cubic PdMn₇ (#225), -3% biaxial strain in the (001) plane | PBEsol (remark: doubtful) | density 9.418 g/cm³ | mean distance to the nearest neighbour 2.420 Å | shortest distance from Pd to its first shell of neighbours 2.420 Å | longest distance from Pd to its first shell of neighbours 2.518 Å | strain normal to the (001) plane 4.712 %